Simulation summary

crystal  space group  case  theory  result
Zr<sub>3</sub>Fe<sub>2</sub>Ir(110)  P4/mmm  4.5-Å-thick slab  DFT-PBEsol  density of states within about 0.2 eV of the Fermi energy 1.145 states/eV per atom; spin polarization around the Fermi energy -41.16 %; largest local spin magnetic moment μ<sub>spin</sub> 1.559 μ_B
MgScAu<sub>2</sub>Si<sub>2</sub>(11-20)  P-6m2  6.3-Å-thick slab  HSEsol+SOC  density of states within about 0.2 eV of the Fermi energy 0.203 states/eV per atom
Ti<sub>2</sub>V<sub>2</sub>CN<sub>3</sub>  R-3m  -  v2-sregTM  density of states within about 0.2 eV of the Fermi energy 0.561 states/eV per atom
SrZn<sub>3</sub>  Pmmn  -  DFT-PBEsol  density of states within about 0.2 eV of the Fermi energy 0.498 states/eV per atom; Hill shear modulus 24.50 GPa; Young's modulus (Voigt–Reuss–Hill average) 62.45 GPa; ν<sub>VRH</sub> 0.274; longitudinal wave velocity of the polycrystalline aggregate 3.785 km/s; transverse wave speed c<sub>T</sub> in a polycrystalline solid 2.111 km/s